DFT results

crystal & case & functional & mean bond length ⟨r⟩ of the stretching bonds [Å] & Cartesian spring constant between the bonded atoms along the internuclear axis [eV/Å²] & contribution of the assigned motion to the band [%] \\
\hline
α-cristobalite SiO2(101) with 4.9 single silanols per nm² & band of the Si-O stretch of OH bonded to Si (mixed with the motion of the slab's own bonds; bend of OH bonded to Ge; 6 modes per cell) at the reacting site before the step Ge-O-H* + HfCl4 → Ge-O-HfCl3* + HCl (earlier: GeCl4 binds at O-H and loses Cl as HCl, then H2O replaces the grafted group's Cl with OH, releasing HCl (three times)), 1.6 nm² cell & r²SCAN+rVV10 & 1.628 & 26.4 & 60 \\